crystal  symmetry  system  theory  integrated spin magnetization in the atom's Voronoi volume [electrons]
diamond cubic Si  Fd-3m  C on Si's site next to interstitial C, charge -1, spin 1/2, about C2v symmetry, nucleus: Si with 4 Si at 2.34 to 2.36 Å, 5.49 Å from the atom with the most spin, mean of 4 alike  DD-PBE0 on HSE06 geometries  0.009